Computed values

At the HISS level, interstitial carbon (C$_\text{i}$) in monoclinic gallium oxide (N↑ − N↓ equivalent to 0 μB at q = +4 and 1 μB at q = +3) (remark: one charge is never the lowest (negative U); this method missed its lab check) shows a (+4/+3) thermodynamic transition level above the valence band edge of 3.38 eV and a (+4/+3) thermodynamic transition level below the conduction band edge of 2.01 eV.
At the DD-PBE0 on HSE06 geometries level, a vacancy–phosphorus defect pair (V$_\text{N}$–P$_\text{Si}$) in β-silicon nitride (charge +1, spin 1/2, on the N site with 3 Si at a mean 1.74 Å, about C1 symmetry, nucleus: N with 1 P at 1.68 Å and 2 Si at 1.76 to 1.77 Å, 1.68 Å from the atom with the most spin) (remark: this charge is never the stable one) shows an isotropic part of the nitrogen-14 hyperfine tensor of 11.4 MHz, a dipolar hyperfine coupling T of ¹⁴N (A∥ = A$_{iso}$ + 2T) of 4.09 MHz, a ¹⁴N NQCC of -2.88 MHz and a ∫(ρ↑ − ρ↓) dV over the atom's Voronoi cell of 0.071 electrons.
According to ωB97M-V//r2SCAN+rVV10, the reaction O-H* + AlMe3 → O-AlMe2* + CH4 (AlMe3 = trimethylaluminium) at a full inhibitor layer of (dimethylamino)trimethylsilane (bound by SiMe3(NMe2) + H* → SiC3H9* + C2H7N; 2.7 per nm²) on amorphous Al2O3 with 7.2 OH per nm² (1.11 nm² cell) (remark: not checked against measurements; one patch of a glass that a learned potential made; the slab has a lower form) has a transition-state level, with the zero of energy at the separated reactants of -0.28 eV, an E$_{TS}$ − E$_{IS}$, with the adsorbed state as initial state (IS) of 0.76 eV, a transition-state energy difference between the inhibited and uninhibited surfaces (inhibited − uninhibited, each at its best site) of 1.06 eV, a reaction energy from the separated reactants to the adsorbed products of -2.53 eV and an overall energy change of reaction from isolated reactants to isolated products of -2.33 eV.
According to PBEsol, B-doped wurtzite GaN with B on 8.33% of cation sites (single-domain (0001) epitaxial film, -3% biaxial strain, alloy modeled by one Ga$_{44}$B$_{4}$N$_{48}$ SQS) (remark: not checked against measurements) has a stiffness matrix element C11 of 419 GPa, a stiffness matrix element C12 of 179 GPa, a stiffness matrix element C13 of 111 GPa, a stiffness matrix element C33 of 453 GPa and a stiffness matrix element C44 of 93 GPa.
According to HSE06 ΔSCF on r2SCAN+rVV10 geometries, a Cl atom (in ClMoO2; bonded to Mo) of the adsorbed product of the step N-H* + MoO2Cl2 → N-MoO2Cl* + HCl on NH$_{2}$/H-terminated AlN(10-10) (one NH$_{2}$ on each top-layer Al, one H on each top-layer N) (coverage 1.08 × 10¹⁴ cm⁻²) (remark: its lab check passed, but had no case like this; the product may have lower forms) has a BE(Cl 2p3/2) relative to E$_{vac}$ of the surface prior to adsorption (single-line experimental calibration) of 202.60 eV.
At the PBE0-D3(BJ)//ωB97X-D3(BJ) level, gaseous AlMe(OtBu) (name: (tert-butoxo)(methyl)aluminium) (remark: not checked against measurements) shows a vertical ionisation energy (VIE) of 7.09 eV, an IP_ad of 6.27 eV, an EA (vertical) of 0.66 eV, an EA_ad of 0.96 eV and an anion VDE of 1.20 eV.
At the ωB97M-V/SMD//B3LYP-D4 with 12 explicit outer waters level, Co(C$_{2}$H$_{3}$O$_{2}$)(H$_{2}$O)$_{5}$²⁺ (aq) (octahedral, singlet, ligand bound by 1 carboxyl O; ligand, in any protonation state: acetate) shows a combined IAO charge of all outer-sphere H2O molecules of 0.71 e.
According to ωB97M-V//ωB97X-D3(BJ), gaseous PH(SH) (name: hydrido(sulfanyl)phosphorus) (remark: not checked against measurements) has an IP_ad of 8.04 eV.
At the r2SCAN level, layered hexagonal GaN alloyed with B (16.7% of the cation sublattice), flat layers imposed (in-plane cell vectors of the wurtzite phase's (0001) plane scaled by -3% biaxial strain, one special quasi-random Ga$_{40}$B$_{8}$N$_{48}$ cell) (remark: not checked against measurements) shows an a of 2.984 Å and a lattice constant c of 6.236 Å.
At the r2SCAN+rVV10 level, the reaction Si-Si + NH3 → Si-NH2 + H-Si of one molecule with one Si-Si bond in a-SiC:H with 42 at.% H (modeled as Si$_{40}$C$_{44}$H$_{60}$) (at one 2.39 Å bond picked for a low transition state, with the attacked Si bonded to 2 C and 2 Si, and the leaving Si to 1 H, 2 C and 1 Si at angles of 98°, 116° and 116° to the bond, in the product) (remark: the glass is a bond-switching model) shows a net Bader charge of the silicon atom under attack of 2.38 e, a Bader charge on the leaving Si atom of 2.72 e, an AIM charge on the nitrogen atom from the reactant molecule of -1.57 e and an atoms-in-molecules (AIM) net charge of the transferred hydrogen of -0.68 e.
At the ωB97M-V/C-PCM//B3LYP-D4 level, the aqueous cleavage of the Si-O bond of Si(CH3)(OH)2-OSi(OH)3 (a cluster model of a low-k organosilicate) by HF2⁻ (3 further explicit waters, etchant at 1 mol/L, associative path) (remark: this method missed its lab check) shows a maximum Gibbs energy rise from the reactants or any minimum to a later transition state at 25 °C of 47.9 kJ mol⁻¹ and a log₁₀(k$_{TST}$/s⁻¹) per bond (25 °C, [etchant] = 1 M) of 4.4.
According to harmonic transition-state theory on rev-vdW-DF2, H atom transfer from adsorbed COOH to the Al-terminated θ-CuAl$_{2}$(001) surface, leaving CO$_{2}$* (remark: this method missed its lab check on barriers) has a decadic logarithm of the forward rate coefficient in s⁻¹ at 200 °C of 5.6, a decadic logarithm of the forward rate coefficient in s⁻¹ at 300 °C of 6.9, a decadic logarithm of the forward rate coefficient in s⁻¹ at 400 °C of 7.7 and a log10 of the reverse reaction rate per site in s⁻¹ at unit coverages and 300 °C of 0.1.
At the RPBE ΔSCF on r2SCAN+rVV10 geometries level, an O atom (bonded to Mo, and to Si and Co of the surface; one of 2 alike) of intact adsorbed MoO2Cl2 on pristine CoSi$_{2}$(111) terminated by a complete Si–Co–Si triple layer (coverage 0.91 × 10¹⁴ cm⁻²) (remark: its lab check passed, but had no case like this; partly dissociated, with a bond stretched by over 18%) shows an O 1s core-level binding energy relative to E$_{F}$ (calibrated against one experimental peak) of 530.37 eV.
According to HISS, interstitial H in amorphous Ga-Zn oxide (Ga:Zn = 2:1) (168-atom sample no. 2) (remark: a learned potential made the glass; not checked against measurements) has a thermodynamic transition level (+1/-1) below E$_{C}$ (most favorable site per charge state, only hydride configurations at q = -1) of -0.03 eV and a (+1/-1) charge transition level below the conduction band minimum, between the most stable site of each charge state of 0.31 eV.
At the r2SCAN level, an interstitial C atom at the coincidence interface formed by the Al$_{3}$Sc(111) and Ru(0001) surfaces (one impurity atom per 0.87 nm², near-coincidence match of 3:13 surface cells, in-plane rotation 16.1°, misfit accommodated by straining the ruthenium 2.7% and 2.7%) (remark: this method missed its lab check; an idealized interface, with no sites tried inside the Ru; the conductor would break within itself first) shows a free-surface minus interface segregation energy per solute atom (Rice-Wang, negative = embrittling), with the solute on the Al$_{3}$Sc fracture surface of -0.14 eV and a change in Griffith work of interfacial separation due to the solute, per unit area, solute on the Al$_{3}$Sc free surface after cleavage of -0.03 J m⁻².
According to harmonic transition-state theory on rev-vdW-DF2, the reaction Ir(C2H5)(CO)3* + H* → Ir(CO)3* + C2H6* on Ir(111) (remark: this method missed its lab check on barriers; a ligand is bound by another atom than usual; the barrier may be far too high, as the path may not begin at the reactant's lowest pose; only an estimate, as no saddle converged) has a log10 of the forward reaction rate per site in s⁻¹ at unit coverages and 200 °C of 1.2, a log10 of the forward reaction rate per site in s⁻¹ at unit coverages and 300 °C of 3.4 and a log10 of the forward reaction rate per site in s⁻¹ at unit coverages and 400 °C of 4.9.
According to PBEsol ΔSCF on r2SCAN+rVV10 geometries, a surface O atom (bonded to Si, and to Sn of the adsorbate; 0.4 Å below the adsorbate-free surface's top heavy atom) beside reacted Sn(NMe2)4 (turned into C8H25N4Sn (with H from the slab, on O)) on amorphous SiO$_{2}$ with 4.1 OH groups/nm² (coverage 0.69 × 10¹⁴ cm⁻²) (remark: its lab check passed, but had no case like this; one small patch, and a learned potential made the glass; the surface is metastable, as it has a lower form; other products may be lower) has a BE(O 1s) relative to E$_{vac}$ of the surface prior to adsorption (single-line experimental calibration) of 536.40 eV and an O 1s BE shift from the substrate signal of -1.76 eV.
At the PBE0-D3(BJ) level, gaseous GeH2(PH3) shows a magnitude of the dipole moment of 3.38 D, a HOMO eigenvalue of -6.22 eV, a theoretical frontier orbital energy gap of 5.35 eV, a zero point energy of 105.9 kJ mol⁻¹, a standard absolute molar entropy, 298 K of 299 J/(mol K) and a strongest infrared absorption peak, harmonic wavenumber of 1886 cm-1.
At the ωB97M-V/C-PCM//B3LYP-D4 level, the aqueous cleavage of the W-O bond of WO2(OH)-OWO2OH (a cluster model of WO3) by HF (3 further explicit waters, etchant at 1 mol/L, an alternative to the lowest path found, a path on which the metal first binds the new group) (remark: this method missed its lab check; the metal has fewer neighbors than in many solids, so may react far more easily than its film; the metal may hold too few waters; ωB97M-V's barriers on metals are below measured ones; forms with a further bridge, which can be much lower, were left out) shows a maximum Gibbs energy rise from the reactants or any minimum to a later transition state at 25 °C of 60.2 kJ mol⁻¹.
At the r2SCAN+rVV10 level, bare Ag(111) (0.86 nm² cell) shows a surface work function of 4.50 eV.
According to TASK on r2SCAN geometries, Sc-substituted InGaZnO$_{4}$ (R3m, 25% of the In sublattice, 3.1×10²¹ cm⁻³) (crystalline, Ga and Zn in distinct layers, ordered neutral dopants, lattice constants fixed at pristine r2SCAN values, SOC neglected) (remark: not checked against measurements) has an average energy above the valence band maximum of the Sc d level in the conduction band of 5.56 eV, a lowest energy of the scandium d level in the conduction band, referenced to the top of the valence band of 5.06 eV, an upper edge of the scandium d resonance in the conduction band with respect to the valence-band maximum of 6.37 eV, a Sc d-level occupancy (level in the CB) of 0.0 % and a weight on the Sc site of the Sc d level in the CB of 77 %.
At the rev-vdW-DF2 level, S in place of one Al atom 4.4 Å below the Al/Ir-terminated IrAl(110) surface shows a signed vertical distance of S above the clean slab's top atoms of -4.10 Å, a Δr(S) relative to the lattice site of 0.35 Å, a minimum S–Ir interatomic distance of 2.32 Å, a minimum S–Al interatomic distance of 2.81 Å, a Bader net atomic charge Q(S) of -0.18 e and a largest host-lattice atomic displacement u$_{max}$ of 0.13 Å.
At the r2SCAN level, a vacancy–tellurium defect pair (V$_\text{Si}$–Te$_\text{Si}$) in silicon (N↑ − N↓ equivalent to 2 μB at q = 0 and 1 μB at q = -1) (remark: the spin is unsure; such energies were too low in their lab check) shows an E$_{abs}$ for electron photoemission to the conduction band from q = -1 (vertical) of 0.23 eV and a vertical PL energy, valence band hole captured by the defect at q = -1 of 0.54 eV.
At the PBEsol on rescaled r2SCAN geometries (VASP) level, Ti substituting for Ga at the (110) antiphase boundary in gallium antimonide (space group F-43m) (in the q = +1 charge state) (remark: not checked against measurements) shows a segregation energy at the site closest to the fault plane (negative = bound) of 0.431 eV and an E$_{seg}$ at the most stable site near the fault, negative for binding of -0.018 eV.